Computed values

Task: estimate the r²SCAN+rVV10 result for CuPtS2 in P42/mmc.
Answer: calculated density 7.52 g cm⁻³, ΔE vs. competing phases 24 meV atom⁻¹, atomisation energy per atom 4.48 eV per atom and N(E_F) 0.42 per eV per atom

Task: estimate the r²SCAN+rVV10 result for triclinic Ta2RuO7 in P1, no. 1.
Answer: calculated density 8.31 g cm⁻³, ΔE vs. competing phases 81 meV atom⁻¹ and atomisation energy per atom 6.81 eV per atom

Task: estimate the r²SCAN result for tetragonal BeTaB in I41md, no. 109.
Answer: calculated density 11.27 g cm⁻³, ΔE vs. competing phases -85 meV atom⁻¹, atomisation energy per atom 6.71 eV per atom and N(E_F) 0.04 per eV per atom

Task: estimate the r²SCAN+rVV10 result for hexagonal Ti2PN in P63/mmc, no. 194.
Answer: calculated density 4.84 g cm⁻³, ΔE vs. competing phases 56 meV atom⁻¹, atomisation energy per atom 6.17 eV per atom and N(E_F) 0.20 per eV per atom